First-principles data

## BaCu3O4 (Cmmm), +1.5% uniaxial strain along [001]
LDA results
remark: doubtful
highest spin moment of any atom: 0.000 μ_B

## tetragonal NbGdO$_{4}$, biaxially strained by +1.2% in the (001) plane
PBEsol results
highest spin moment of any atom: 6.785 μ_B
strain energy: 3.140 meV per atom
average in-plane stress (tensile positive): 3.595 GPa

## FeBaSb$_{2}$O$_{6}$ (R3)
HSE12s results
highest spin moment of any atom: 3.696 μ_B

## perovskite KNiF3 (Pm-3m), +1.5% biaxial strain in the (001) plane, other dimensions held
WC results
highest spin moment of any atom: 1.560 μ_B
expt.: unstrained KNiF3 (perovskite, Pm-3m): ordered moment 1.9 μB (for Ni, neutron diffraction)